Compound, Symmetry, Case, Method, Remark, Result
OH-terminated MgO(111) with a bridging OH density of 13.1 nm⁻², -, "C atom (in C5H7O2, which has no bond to the surface; bonded to H and 2 C) of reacted acetylacetone (enol) (split into C5H7O2 (with no bond to the surface) and H (on O)), coverage = 1.09/nm2", r²SCAN on r²SCAN+rVV10 geometries, other products may be lower, "C Bader charge (ground state) 0.03 e; Bader charge on C in the core-hole state, including the charge of the hole -1.23 e; gain in QTAIM electron population of the adsorbate due to the core hole (exaggerates the charge transfer) 0.09"
RuSi, #221, "vanadium diffusing by the vacancy mechanism, substituting for Ru, as a complex with a vacant Ru site", DFT-r2SCAN, -, Bader charge of V in the lowest-energy configuration 0.90 e; magnetic moment of V in the lowest-energy state 1.71 μB; relaxation volume in the lowest-energy state -4.2 Å3; nearest vanadium-silicon separation in the lowest-energy state 2.54 Å; nearest vanadium-ruthenium separation in the lowest-energy state 2.89 Å
MgZnO2, Pmc21, "Au on Zn's site, an ordered alloy, with the pure elements as reservoirs", DFT-HSE06, not checked against measurements, E_form (E_F at midgap) 5.34 eV; equilibrium charge state for a mid-gap Fermi level 0.00 e; formation energy E_f of the defect with charge +2 for a Fermi level at the top of the valence band 3.43 eV; formation energy E_f of the defect with charge +1 for a Fermi level at the top of the valence band 3.87 eV; formation energy E_f of the defect with charge 0 for a Fermi level at the top of the valence band 5.34 eV; formation energy E_f of the defect with charge -1 for a Fermi level at the top of the valence band 7.49 eV
Ti2AlN, #194, "vanadium diffusing by the vacancy mechanism, substituting for Al, as a complex with a vacant Al site", PBEsol on r²SCAN geometries, -, magnetic moment of V in the lowest-energy state 0 μB
Cu segregated at the Σ5 (210)[001] symmetric tilt grain boundary in bcc W, -, area per solute atom of 0.90 nm², DFT-r2SCAN, this method missed its lab check, "impurity segregation energy from substitutional solution in bulk tungsten, energetically most favourable site (negative if bound) -1.68 eV"
monoclinic HfO2, P21/c, "Si on Hf's site next to interstitial N, charge +2, spin 1/2, about C1 symmetry, nucleus: Hf with 7 O at 2.01 to 2.31 Å, 3.18 Å from the atom with the most spin", PBEsol on HSE06 geometries, the isotropic part lacks core polarization, ¹⁷⁷Hf isotropic hyperfine parameter a_iso 25.2 MHz; ¹⁷⁷Hf anisotropic hyperfine parameter b (A∥ = a + 2b) 3.34 MHz
a free-standing (-111) film of 6 cation layers cut from monoclinic (P21/c) HfO2, -, "with 2 H2O taken up on each face, doped with 2 Gd for Hf and 1 O vacancy per 44 Å² cell, dopants in the second cation layer", PBEsol on r²SCAN+rVV10 geometries, not checked against measurements, "doping reaction energy (reactant: bixbyite Gd2O3, by-product: monoclinic HfO2) 0.472 eV per Gd"
a Ga dangling bond (backed by three N) with added S near the interface of SiO2 on the polar faces of GaN, -, "0.7 Å into the GaN from interface 1, the Ga face, (0001), of GaN against SiO2", TASK, one site in one model; one charge is only metastable; a lower structure may be missing; the passivant also bonds to other atoms; the same calculation in HSE06 missed its lab check, "ε(+2/+1) − E_VBM, GaN -0.92 eV"
interstitial H near the interfaces of ZrO2 over SiO2 on Si(001), -, "at 0.7 Å from interface 2 into a-SiO2 (first a-SiO2/ZrO2 interface), q = +1: bonded to 1 O, q = -1: bonded to 2 Zr", DFT-HSE06, "one site in one model; one charge is only metastable; the H stays a proton, with its electrons on the stack's own atoms; its depth differs with its charge; this method missed its lab check", "(0/-1) charge transition level above the Si VBM -0.20 eV; trap depth below the Si conduction band, 0/-1 transition 1.33 eV; 0/-1 CTL referenced to the VBM of amorphous SiO2 3.32 eV; separation between the amorphous SiO2 conduction-band edge and the 0/-1 trap level, E_C − E_t 4.15 eV; 0/-1 CTL referenced to the VBM of amorphous ZrO2 2.89 eV; separation between the amorphous ZrO2 conduction-band edge and the 0/-1 trap level, E_C − E_t 2.17 eV"
"sphalerite-type AlN with Be and Sn occupying 16.7% and 16.7% of the cation sublattice, respectively", -, "zero stress, one Al32Be8Sn8N48 special quasirandom structure (SQS)", DFT (LDA), not checked against measurements, ΔE relative to wurtzite 6.7 meV per formula unit
tetragonal SrTiO3, I4/mcm, "Tc on Ti's site, charge -1, spin 1, about C2h symmetry, nucleus: Tc with 6 O at 1.98 to 2.02 Å, part of the defect and with the most spin", PBEsol on HSE06 geometries, some of the distortion may be the host's own, Voronoi spin population of the atom 1.368 electrons
Si(111) surface with each topmost Si atom capped by one CH3, -, "C atom (in C2H4; bonded to 2 H and C, and to Si of the surface) of reacted C2H4 (turned into C3H7 (with CH3 from the slab, on Si)), coverage = 0.87/nm2", PBEsol ΔSCF on r²SCAN+rVV10 geometries, other products may be lower, "C 1s core ionization energy (relative to the vacuum level of the surface with no adsorbate, calibrated using one experimental peak) 288.08 eV"
In-Zn-O in the amorphous phase (In:Zn at. ratio 1:1), -, "O atom (bonded to 2 In and 2 Zn; 2.81 Å from the defect) at an O vacancy (charge +2; the missing O was bonded to 2 In and 2 Zn; nearest metals In at 2.4 Å, In at 2.7 Å, Zn at 2.7 Å, Zn at 2.7 Å and Zn at 2.7 Å)", DFT-r2SCAN, such values missed their lab check; a learned potential made the glass, ¹⁷O quadrupolar coupling constant C_Q -2.44 MHz; quadrupolar asymmetry 0.10
fluorinated α-Al2O3 (0001) surface with an F coverage of 15.3 nm⁻², -, "reaction Al* + 3 F* + N2H4(g) → Al vacancy + AlF3(N2H4)(g) at a top Al atom (originally bonded to 3 O and 3 F), 1.37 nm^2 surface supercell", rev-vdW-DF2//r²SCAN+rVV10, not checked against measurements, "overall reaction energy, normalized per atom removed 2.29 eV"
the gas-phase protolysis WBr4I + HI → WBr3I2 + HBr, -, -, ωB97X-D3(BJ), -, activation entropy ΔS‡ at 298 K and 1 bar for the doublet pathway from isolated reactants -158.3 J/(mol K); change in zero-point energy on going from the free reactants to the doublet transition state -2.9 kJ/mol
ordered Hf0.5Zr0.5O2, #7, "Sr–Mg defect pair (Sr_Hf–Mg_Hf), polar orthorhombic phase, Hf and Zr in alternate (001) planes, charge -1, spin 1/2, about C1 symmetry, nucleus: O with 1 O at 1.33 Å, 1 Mg at 2.13 Å and 1 Zr at 2.27 Å, with the most spin", PBEsol on HSE06 geometries, this charge is never the stable one, isotropic hyperfine parameter a for ¹⁷O -16.4 MHz; ¹⁷O anisotropic HFCC A_aniso (A∥ = A_iso + 2A_aniso) -65.6 MHz; nuclear quadrupole coupling constant of ¹⁷O -14.6 MHz; Voronoi spin population of the atom 0.382 electrons